Calculated properties

| formula | symmetry | method | ΔE_f [eV atom⁻¹] |
|---|---|---|---|
| In₄BAs₂PSb₂ | Cm | HSE | -0.1 |